Calculated properties

Ga6Se5S (P3m1), at 1.5 GPa by r2SCAN+D3(BJ) => relative volume change -4.382 %
Al₃BN₂P₂ (P4̄m2, no. 115) by PET-OMAD-S+D3(BJ) (machine-learned potential) => K0 151 GPa
CMo₂ (P3̄m1, no. 164), +1.5% (101̄0) biaxial strain by PET-OMAD-S (machine-learned potential) => minimum optical phonon frequency ω_min at the Γ point (imaginary modes negative) 156.8 cm-1
ZnHfO₃ (R3̄, no. 148) by SevenNet-0 (machine-learned potential) => formation enthalpy -2.63 eV per atom
rhodium aluminide (P4/mmm, no. 123) by PET-OMAD-S (machine-learned potential) => Debye temperature (elastic) 488.1 K
LaFe₂Ge₂ (I4/mmm, no. 139), uniaxial strain ε = +1.6% along [100] by HSEsol => minimum optical phonon frequency ω_min at the Γ point (imaginary modes negative) 112.5 cm-1
SrCaZr₂O₆ (Imm2, no. 44) by PBEsol => conduction-band effective mass 0.71 mₑ
NaLiCdO₂ (C2/m, no. 12), +1.5% (001) biaxial strain by HSE06 => distance from Cd to its farthest first-shell neighbor 2.159 Å, perpendicular strain ε⊥ along the (001) normal -1.022 %
ZnNiP (I4/mmm, no. 139) by r2SCAN+rVV10 => atomic volume 12.9 Å³ per atom
Zn₂SnSiAs₄ (I4̄2m, no. 121), 1.5 GPa by HSE06 (remark: without LO-TO splitting) => top zone-centre optical mode 426 cm-1
SrRu₂As₂ (I4/mmm, no. 139) by HSE06 (remark: without LO-TO splitting) => top zone-centre optical mode 289 cm-1
AgAlSe2 (P3m1) by AFQMC => cohesion energy 3.610 eV per atom
MgAl₂B₂O₇ (R32, no. 155) by SCAN => conduction-band effective mass 0.51 mₑ
Ba₃SrC₈ (C2, no. 5) by r²SCAN => minimum optical phonon frequency ω_min at the Γ point (imaginary modes negative) 46.42 cm-1
RbTaOI₃Br (P1, no. 1) by PBEsol (remark: doubtful: it includes the strain energy of another functional's geometry) => formation enthalpy -1.50 eV per atom
Ta₂Ti₃Mn (R3̄m, no. 166) by SOGGA => electronic density of states near the Fermi level (within about 0.2 eV) 0.844 states/eV per atom